Computed values

compound; system; method; remark; lg θ_eq for molecular adsorption at 250 °C, with no reactions considered
bare Ru(0001); (benzene)(1,3-cyclohexadiene)ruthenium adsorbed, 1.01 nm² cell, gas at 10 Pa; transition-state theory on r²SCAN+rVV10; "crowded by its periodic images; the adsorbed molecule has a nearly broken bond"; 0.0
amorphous SiO2 surface with an OH density of 4.1 nm⁻²; "Hf(NO3)4 adsorbed on a full inhibitor layer of acetic acid (bound by AcOH + OH* → C2H3O2* + H2O; 3.4 per nm²), supercell area 1.45 nm², p_gas = 10 Pa"; transition-state theory on rev-vdW-DF2//r²SCAN+rVV10; "not checked against measurements; one patch of a glass that a learned potential made; the slab has a lower form; with estimated vibrations"; -4.7
NH2/NH-terminated amorphous Si3N4 (4.3 NH2/nm², 4.3 NH/nm²); "tetrakis(dimethylamido)hafnium adsorbed on a full inhibitor layer of dichlorodimethylsilane (bound by SiMe2Cl2 + H* → SiC2H6Cl* + HCl; 2.6 per nm²), less one molecule per cell,, supercell area 1.16 nm², p_gas = 10 Pa"; transition-state theory on HSE06-D3(BJ)//r²SCAN+rVV10; "not checked against measurements; one patch of a glass that a learned potential made; the slab has a lower form; with estimated vibrations"; -6.7
clean W(110) surface; "tetrakis(tert-butoxo)hafnium adsorbed on a full inhibitor layer of bis(dimethylamino)dimethylsilane (bound by SiMe2(NMe2)2 → SiC4H12N* + C2H6N*; 1.3 per nm²), less one molecule per cell,, supercell area 1.48 nm², p_gas = 10 Pa"; transition-state theory on optB88-vdW//r²SCAN+rVV10; "not checked against measurements; crowded by its periodic images; with estimated vibrations"; -8.5
amorphous Al2O3 surface with an OH density of 7.2 nm⁻²; "Mo(CO)6 adsorbed on a full inhibitor layer of (dimethylamino)trimethylsilane (bound by SiMe3(NMe2) + H* → SiC3H9* + C2H7N; 2.7 per nm²), less one molecule per cell,, supercell area 1.11 nm², p_gas = 10 Pa"; transition-state theory on HSE06-D3(BJ)//r²SCAN+rVV10; "not checked against measurements; one patch of a glass that a learned potential made; the slab has a lower form; with estimated vibrations"; -6.2
amorphous HfO2 with 6.7 OH per nm²; butylamine adsorbed, 1.19 nm² cell, gas at 10 Pa; transition-state theory on optB88-vdW//r²SCAN+rVV10; "not checked against measurements; one patch of a glass that a learned potential made"; -0.6
clean Cu(111) surface; "HfCl4 adsorbed on a full inhibitor layer of methanesulfonic acid (bound by MeSO3H → CH3SO3* + ½ H2; 5.4 per nm²), less one molecule per cell,, supercell area 1.48 nm², p_gas = 10 Pa"; transition-state theory on r²SCAN+rVV10; "not checked against measurements; the inhibitors move aside, over an unknown barrier; the reference layer relaxed to a lower form; with estimated vibrations"; 0.0
TiN(111) with θ(O) = 1 at the next N sites and θ(H) = 1/3 on top of the O; WF6 adsorbed, supercell area 0.93 nm², p_gas = 10 Pa; transition-state theory on rev-vdW-DF2//r²SCAN+rVV10; "not checked against measurements; crowded by its periodic images; the adsorbed molecule is an ion"; -4.7